First-principles data

Cu₄MgO₃ (Pm) | r²SCAN | theoretical density 6.37 g/cm3 | cohesive energy per atom 4.28 eV/atom | electronic DOS g(EF) 0.169 per eV per atom
Cu3Au-type MnNi₃ | r²SCAN | theoretical density 8.59 g/cm3 | formation energy with respect to competing phases -33 meV atom⁻¹ | cohesive energy per atom 4.48 eV/atom | electronic DOS g(EF) 0.44 per eV per atom